Crystal	Space group	Case	Theory	Energy at which optical absorption first reaches 10 per micrometre [eV]	Reflectance (589 nm) [%]	n(589 nm)	Extinction coefficient at 589 nm	n(193 nm)	Extinction coefficient at 193 nm	lab value
B-type yttrium sesquioxide	-	-	r²SCAN	5.496	11.79	2.046	0.000	2.645	0.550	refractive index = 1.97 (B-type, at 589 nm, only one index listed)
Zr<sub>2</sub>PtS<sub>6</sub> (zirconium platinum sulfide)	P-31m	under biaxial strain of -1% in the (0001) plane	M06-2X	4.641	20.45	2.651	0.000	2.511	1.797	-
InCdGaF<sub>6</sub> (indium cadmium gallium fluoride)	P312	-	r²SCAN	3.624	7.046	1.723	0.000	1.466	0.475	-
Bi<sub>2</sub>N<sub>2</sub>O<sub>2</sub>Si	P-3m1	using the Bi<sub>2</sub>CN<sub>2</sub>O<sub>2</sub> cell parameters	mTASK	2.203	24.68	2.914	0.393	2.451	1.087	-